Formula, Space group, Case, Functional, Softest optical mode frequency at q = 0 (negative if unstable) [1/cm]
LiBa2AgAs2, P-6m2, -, PET-OMAD-S (machine-learned potential), 64.97
Sc4SrBaO8, P1, -, MACE-MPA-0 (machine-learned potential), 48.97
Al6CuPtRh, P4mm, -, MACE-MPA-0 (machine-learned potential), 72.93
GeBi2Sb2Te7, P-3m1, -, LDA, 18.77
Mn3Si, Pm-3n, -, PBEsol, 171.8
RhC6N6H3, P-31m, -, PET-OMat-S (machine-learned potential), -724.0
Ni2SiGe, Fm-3m, under 4 GPa pressure, MACE-MPA-0 (machine-learned potential), 101.6
FeMoB2, Amm2, -, SevenNet-0 (machine-learned potential), 137.9